formula & symmetry & system & functional & remark & result & measured \\
\hline
MnNiTe2O8 & P-3m1 & on the lattice of MnNiSe2O8 & DFT (r2SCAN) & - & largest atomic spin magnetic moment 4.425 μ_B & - \\
YCr₂AlO₆ & R3 & ordered, space group R3, 62% unlike pairs & DFT-PBEsol & not the ground state & largest atomic spin magnetic moment 2.534 μ_B; total energy with respect to the R3 configuration with 100% unlike-atom pairs 0.384 meV per atom & - \\
Mn3AuN & P-4m2 & - & PBEsol+SOC & - & largest atomic spin magnetic moment 2.931 μ_B; maximum absolute local orbital moment 0.028 μ_B & - \\
RbCoF₃ & P4/mmm & - & revTPSS & - & largest atomic spin magnetic moment 2.687 μ_B & RbCoF3 (phase not stated): ordered moment 3 μB (for Co, 4.2 K) \\
α-MnMoO4-type CrVO₄ & - & under an applied pressure of 3 GPa & DFT-PBEsol & - & largest atomic spin magnetic moment 2.579 μ_B & CrVO4 (Cmcm) at ambient pressure: ordered moment 2.1 μB (for Cr, 4.2 K) \\
cubic perovskite SrVO₃ & - & applied [110]–[001] shear of +2.25% & hybrid DFT (HSE06) & - & largest atomic spin magnetic moment 0.854 μ_B & - \\
K₂MnCl₄Br₂ & I4/mmm & uniaxially strained by +2.4% along [001] & hybrid DFT (HSE06) & - & largest atomic spin magnetic moment 3.127 μ_B & - \\
Ca₃NiTiO₆ & R-3c & cell parameters taken from Ca₃NiMnO₆ & hybrid DFT (HSE06) & - & largest atomic spin magnetic moment 1.684 μ_B & - \\
BaVI₄ & P2/m & parallel spin configuration & LDA+U & - & largest atomic spin magnetic moment 2.779 μ_B & - \\
Tl₂MnSiTe₄ & I-42m & - & DFT (r2SCAN) & - & largest atomic spin magnetic moment 4.503 μ_B & - \\
trirutile Ta₂VO₆ & - & under biaxial strain of +2% in the (100) plane, other dimensions fixed & r²SCANh & not the ground state & largest atomic spin magnetic moment 2.560 μ_B & - \\
Ag2FeCuP2O8 & P-4 & - & OFR2 & - & largest atomic spin magnetic moment 3.668 μ_B & - \\
Cu₂CoSnS₄ & Fmm2 & -3% [010] uniaxial strain, lateral dimensions fixed & DFT-PBEsol & - & largest atomic spin magnetic moment 1.789 μ_B; E_strain 7.664 meV per atom; σ (uniaxial, tension positive) -4.190 GPa & - \\
CsK₂RhO₂ & I4/mmm & - & SCAN+rVV10 & - & largest atomic spin magnetic moment 1.378 μ_B & - \\
MgV₂O₅ & Cmcm & +2.4% [001] uniaxial strain, lateral dimensions fixed & DFT-PBEsol & - & largest atomic spin magnetic moment 0.988 μ_B; E_strain 3.169 meV per atom; σ (uniaxial, tension positive) 3.697 GPa & - \\
Mn₂Mo₃Pt₂Ni₃ & P4/mmm & under biaxial strain of +2% in the (110) plane, other dimensions fixed & DFT-PBEsol & doubtful: a reported test of magnetic order or of stability may not show what is said of it & largest atomic spin magnetic moment 3.481 μ_B & - \\